DFT results

At the MACE-MPA-0 (machine-learned potential) level, a (100)-oriented surface of AlPtLa2Si2 (Imm2) (6.4 Å thick) shows a surface energy of 1.18 J/m².
At the HSE06@PBE level, a (100)-oriented surface of Ge2Si3 (C2/m) (H-capped slab of thickness 11.4 Å) shows an ionization potential of 5.03 eV.
According to r2SCAN, Cd_In in In2Sc6CN (Fm-3m) (substituted fraction x = 1/8) has a density of states within about 0.4 eV of the Fermi level of 0.298 states/eV per atom.
According to PBE, InAg3 (P-6m2) (remark: doubtful) has a density of states within about 0.2 eV of the Fermi level of 0.311 states/eV per atom and a mean Fermi velocity of 9.513 10⁵ m/s.